HSE06+BSE predicts that HfO2 (hafnium(IV) oxide) in No. 29 (-3% (001) biaxial strain) has a refractive index at λ = 589 nm from the Bethe–Salpeter equation of 2.258. Measurements on unstrained HfO2 (phase not stated) find a refractive index of 1.95 (infrared).
HSE06+BSE gives AlN (aluminium nitride) in No. 225 (under 10 GPa) a refractive index at λ = 589 nm from the Bethe–Salpeter equation of 2.340. Experimentally, AlN (phase not stated) at ambient pressure has a refractive index of 2.2 (visible light).